ωB97M-V/SMD//B3LYP-D4 run on sixth transition state in the aqueous oxidation of the Ge-Si bond of Ge(OH)3-SiH3 (a cluster model of SiGe) by peracetic acid with HF, 3 further explicit waters, etchant at 1 mol/L, its parts already together, multistep oxidation; at this point: H transfer finished: intrinsic atomic orbital charge on the central Ge = 0.88 e, intrinsic atomic orbital charge on the leaving Si = 1.07 e
ωB97M-V/SMD//B3LYP-D4 run on transition state 2 in the aqueous-phase scission of the Ge-Ge bond of GeH2(GeH3)-GeH3, a cluster model of Ge, by the OH⁻ anion, 1 further explicit water, etchant at 1 mol/L, direct path with no adduct; at this point: H transfer finished: intrinsic atomic orbital charge on the central Ge = 0.68 e, intrinsic atomic orbital charge on the leaving Ge = -0.02 e
ωB97M-V/SMD//B3LYP-D4 run on second intermediate in the aqueous cleavage of the Ge-Ge bond of GeH2(OH)-GeH3 (a cluster model of germanium) by OH⁻ with N(CH3)4⁺, 3 further explicit waters, etchant at 1 mol/L, its parts already together, associative path; at this point: with the bond broken and a new group on the center finished: intrinsic atomic orbital charge on the central Ge = 1.16 e, intrinsic atomic orbital charge on the leaving Ge = -0.41 e
ωB97M-V/SMD//B3LYP-D4 run on second transition state in the aqueous cleavage of the Ge-Si bond of GeH2-Si on an edge of a ten-atom cage cut from silicon and capped with H, as on a (100) face, with Si elsewhere (a cluster model of SiGe) by water, 3 further explicit waters, in pure water, direct path with no adduct; at this point: H transfer finished: intrinsic atomic orbital charge on the central Ge = 0.65 e, intrinsic atomic orbital charge on the leaving Si = -0.26 e
ωB97M-V/SMD//B3LYP-D4 run on the third transition state in the aqueous cleavage of the Ge-Ge bond of GeH(OH)2-GeH3 (a cluster model of germanium) by water (helped by NH3), 3 further explicit waters, etchant at 1 mol/L, associative path; at this point: H transfer finished: intrinsic atomic orbital charge on the central Ge = 1.46 e, intrinsic atomic orbital charge on the leaving Ge = -0.10 e